Simulation summary

According to SevenNet-l3i5 (machine-learned potential), tetragonal LaTi₂TaO₈ (No. 119) has a formation energy of -3.0 eV/atom.

At the r2SCAN meta-GGA level, hexagonal HfSiC₂ (No. 186) shows a lowest optical phonon at the zone centre (negative if imaginary) of 51.12 cm⁻¹.